Simulation summary

Within r²SCAN, CuV2Se4 (Fd-3m) is found to have an interband ε$_{2}$ at 0.5 eV of 45, an interband ε$_{2}$ at 0.75 eV of 22, an interband ε$_{2}$ at 1 eV of 15, an interband ε$_{2}$ at 1.25 eV of 9.7, an interband ε$_{2}$ at 1.5 eV of 5.2 and an interband ε$_{2}$ at 2 eV of 5.4.
Within r²SCAN+rVV10, monoclinic In$_{2}$TiTa$_{2}$Se$_{6}$ (C2/m) is found to have an interband ε$_{2}$ at 3 eV of 7.3 and an interband ε$_{2}$ at 5 eV of 9.6.
Within r²SCAN, tetragonal La$_{4}$AuZn$_{3}$ (P4/mmm) is found to have an interband ε$_{2}$ at 0.5 eV of 63, an interband ε$_{2}$ at 0.75 eV of 38, an interband ε$_{2}$ at 1 eV of 33, an interband ε$_{2}$ at 1.25 eV of 30, an interband ε$_{2}$ at 1.5 eV of 25 and an interband ε$_{2}$ at 2 eV of 19.
orthorhombic La$_{2}$PdN (Cmcm) was studied in r²SCAN, where its interband ε$_{2}$ at 0.5 eV equals 34, its interband ε$_{2}$ at 0.75 eV equals 20, its interband ε$_{2}$ at 1 eV equals 15, its interband ε$_{2}$ at 1.25 eV equals 14, its interband ε$_{2}$ at 1.5 eV equals 13 and its interband ε$_{2}$ at 2 eV equals 12.
Sc5PtAu2 (Pbam) was studied in r²SCAN, where its interband ε$_{2}$ at 0.5 eV equals 54, its interband ε$_{2}$ at 0.75 eV equals 43, its interband ε$_{2}$ at 1 eV equals 31, its interband ε$_{2}$ at 1.25 eV equals 26, its interband ε$_{2}$ at 1.5 eV equals 24 and its interband ε$_{2}$ at 2 eV equals 15.
Within r²SCAN, Ag2Bi (Fd-3m) is found to have an interband ε$_{2}$ at 3 eV of 15 and an interband ε$_{2}$ at 5 eV of 4.8.
Within r²SCAN+rVV10, monoclinic La$_{6}$RuIr$_{2}$Cl$_{3}$ (C2/m) is found to have an interband ε$_{2}$ at 3 eV of 11 and an interband ε$_{2}$ at 5 eV of 7.9.
Within r²SCAN, tetragonal SmRh$_{2}$Si$_{2}$ (I4/mmm) is found to have an interband ε$_{2}$ at 0.5 eV of 45, an interband ε$_{2}$ at 0.75 eV of 40, an interband ε$_{2}$ at 1 eV of 34, an interband ε$_{2}$ at 1.25 eV of 24, an interband ε$_{2}$ at 1.5 eV of 22 and an interband ε$_{2}$ at 2 eV of 16.
Within r²SCAN+rVV10, tetragonal Pd$_{5}$InSe$_{2}$ (I4/mmm) is found to have an interband ε$_{2}$ at 0.5 eV of 33, an interband ε$_{2}$ at 0.75 eV of 23, an interband ε$_{2}$ at 1 eV of 27, an interband ε$_{2}$ at 1.25 eV of 36, an interband ε$_{2}$ at 1.5 eV of 34 and an interband ε$_{2}$ at 2 eV of 24.
Within r²SCAN, NiAs-type PdSb is found to have an interband ε$_{2}$ at 3 eV of 8.0 and an interband ε$_{2}$ at 5 eV of 6.3.
monoclinic La$_{3}$PdZn (C2/m) was studied in r²SCAN, where its interband ε$_{2}$ at 3 eV equals 8.9 and its interband ε$_{2}$ at 5 eV equals 6.5.
hexagonal Hf$_{3}$C$_{2}$As (P6$_{3}$/mmc) was studied in r²SCAN, where its interband ε$_{2}$ at 3 eV equals 11 and its interband ε$_{2}$ at 5 eV equals 9.0.